DFT results

bare anatase TiO2(101), ordered monolayer of the amine C6H7N (R-NH2 → RNH2*, R = phenyl), 2.58 molecules per nm², 1 per cell
functional: r2SCAN+rVV10 on rev-vdW-DF2 geometries
remark: not checked against measurements
reaction energy per molecule (from the uncoated surface and the gas, negative if favourable): -1.53 eV

Al3Lu in Pm-3m, antisite disorder, long-range atomic order 0.74, ordered limit 1, random limit 0
functional: PBEsol
root-mean-square displacement of the atoms from their lattice sites: 0.20 Å
largest principal strain against the perfect crystal at equal volume (in any cell, uncertain by up to 2 points): 0.9 %

hexagonal La2O3 in P-3m1, O-site N (NO), 0 charge state, spin-1/2, at the 6-fold coordinated O site (average O–La bond length 2.73 Å), near-D3d geometry
functional: PBEsol on HSE06 geometries
net spin on all the La atoms: 0.04 electrons
net spin on all the N atoms: 0.84 electrons
net spin on all the O atoms: 0.11 electrons

AlMe3 adsorbed on fluorinated β-Ga2O3(010), with 2.9 terminal F and 8.7 bridging F per nm², molecular adsorbate, areal density 0.73 nm⁻²
functional: HSE06-D3//r2SCAN+rVV10
remark: not checked against measurements; partly dissociated, with a bond stretched by over 18%; the surface is metastable, as it has a lower form; at best metastable, as a reacted form is lower in r2SCAN+rVV10
adsorption energy (against half a free Al2Me6 molecule): -1.52 eV

AbA–BcB stacking of bilayer MoSSe with its Se-Mo-S sheets in Se-to-Se contact, stacking written from the bottom layer up, anion sites capitalized
functional: optB86b-vdW
remark: not checked against measurements
valence band maximum relative to the vacuum above: -6.057 eV
conduction band minimum relative to the vacuum above: -4.749 eV

amorphous SiO2 surface with an OH density of 4.1 nm⁻², reaction O-[C4H12NSi]* + WCl5 → O-WCl4* + [C4H12NSi]Cl at a full inhibitor layer of bis(dimethylamino)dimethylsilane (bound by SiMe2(NMe2)2 + H* → SiC4H12N* + C2H7N; 2.1 per nm²), at a gas pressure of 10 Pa, in a 1.45 nm² simulation cell
functional: transition-state theory on rev-vdW-DF2//r2SCAN+rVV10
remark: not checked against measurements; one patch of a glass that a learned potential made; the slab has a lower form; with estimated vibrations
log10 of the rate constant of the reaction from the adsorbed state in s⁻¹ (400 °C): -8.8

the aqueous cleavage of the Si-Si bond of SiHF-Si on an edge of a ten-atom cage cut from silicon and capped with H, as on a (100) face (a cluster model of silicon) by F⁻, 3 further explicit waters, etchant at 1 mol/L, associative path
functional: PBE0-D3(BJ)/SMD//B3LYP-D4
remark: this method missed its lab check
Gibbs energy of the product complex relative to the separated reactants (25 °C): -46.4 kJ/mol

Ag in Fm-3m, jump of one solute Sb atom into a neighboring Ag vacancy, migration path of 2.9 Å, initial-to-final site vector (0, 0.5, 0.5) in crystal coordinates
functional: r2SCAN + a wind-force scattering model
remark: this method missed its lab check
electron-wind coefficient K, the wind's effective charge times the resistivity (negative if pushed along the electron flow) (current along the jump): -580 μΩ cm

HCN adsorbed on Si-terminated ZrSi2(021) (axes c < a < b)
functional: optB88-vdW//rev-vdW-DF2
remark: the same calculation in rev-vdW-DF2 missed its lab check
adsorption energy (negative if bound): -1.79 eV
formation energy (against CH4(g), NH3(g) and H2(g)): 1.30 eV

Se atom adsorbed on the surface of a freestanding 1T-PtSe2 monolayer
functional: r2SCAN+rVV10
remark: depends on the cell's size; such values missed their lab check
transition level above valence band (0/-1): 1.93 eV
transition level below conduction band (0/-1): -0.35 eV
transition level relative to the vacuum level (0/-1): -4.02 eV

Ti-doped β-Ga2O3 (C2/m, 4.17% of Ga sites substituted, 1.6×10²¹ cm⁻³), periodic supercell, dopant charge state q = 0, site next to 6 O, undoped r2SCAN cell parameters, site point group m, SOC not included
functional: TASK on r2SCAN geometries
remark: the same calculation in HSE06 missed its lab check; other states lie between the host-like edges
calculated change in the band gap on doping (between the host-like band edges): 0.148 eV

amorphous In-Ga-Zn oxide (In:Ga:Zn = 5:1:3), In atom (neighbours O at 2.05, 2.13, 2.13, 2.14 and 2.33 Å; nearest metal Zn at 2.89 Å; 2.25 Å from the defect) at an O vacancy (charge +1; the missing O was bonded to 3 In and 1 Zn; nearest metals Zn at 1.9 Å, In at 2.1 Å, In at 2.2 Å, In at 2.8 Å and Zn at 3.0 Å)
functional: LAK on r2SCAN geometries
remark: not checked against measurements; a learned potential made the glass; it may ionize in a larger cell; the isotropic part lacks core polarization; this form is never the stable one in HSE06
isotropic ¹¹⁵In hyperfine coupling: 101 MHz
principal ¹¹⁵In hyperfine value (smallest in size): 95.0 MHz
principal ¹¹⁵In hyperfine value (middle in size): 96.0 MHz
principal ¹¹⁵In hyperfine value (largest in size): 111 MHz

otherwise clean Si(001)-2×1 with one Sb atom substituted at the nearest equivalent top-layer site that is not bonded to the site, reaction H* + H* → H2(g) (recombinative desorption) at the two atoms of one dimer (Si-H and Si-H), 2.36 nm² simulation cell
functional: RPBE//r2SCAN+rVV10
remark: not checked against measurements
reaction energy (to the separated products): 1.72 eV
reaction energy (to the adsorbed products, before desorption): 1.75 eV
desorption energy of the gaseous product: -0.03 eV

SiH2(SiH3)-H + CH3COOOH reaction (Si-H oxidation in water, cluster model of Si), 3 extra explicit H2O, [etchant] = 1 M, multistep oxidation pathway
functional: r2SCAN-D4/SMD//B3LYP-D4
remark: this method missed its lab check
Gibbs energy barrier at 25 °C (largest rise from the reactants or any minimum reached first): 117.6 kJ/mol
log10 of the Eyring rate per bond in s⁻¹ (25 °C, 1 mol/L of etchant): -7.8

Al(C2H5)F2···Zn(C2H5)F product complex formed by gas-phase ligand exchange between AlF3 and Zn(C2H5)2, singlet spin state
functional: PW6B95-D3(BJ)//ωB97X-D3(BJ)
remark: not checked against measurements
enthalpy at 298 K relative to the separated reactants: -133.8 kJ/mol

the gas-phase dissociative electron attachment e⁻ + ZnHI → ZnI + H⁻
functional: CCSD(T)//ωB97X-D3(BJ)
remark: not checked against measurements
thermochemical threshold energy at 0 K: 2.55 eV